r2SCAN+rVV10 gives Al-site Re in AlIn3As4 (space group P-43m) (ordered alloy) a nearest-neighbor Re-As distance (charge state +2) of 2.40 Å, a displacement of Re from the lattice site in charge state +2 of 0.01 Å, a nearest-neighbor Re-As distance (charge state +1) of 2.40 Å, a displacement of Re from the lattice site in charge state +1 of 0.01 Å, a nearest-neighbor Re-As distance (charge state 0) of 2.40 Å and a displacement of Re from the lattice site in charge state 0 of 0.01 Å.